DFT results

* SrMg8Al4 (space group I4/mmm), (211) surface: r2SCAN meta-GGA E_surf 0.83 J/m2